Computed values

| crystal | symmetry | method | remark | highest zone-center phonon frequency [cm⁻¹] |
|---|---|---|---|---|
| Sr2ZnGeN | P21/m | PBEsol | without LO-TO splitting | 567 |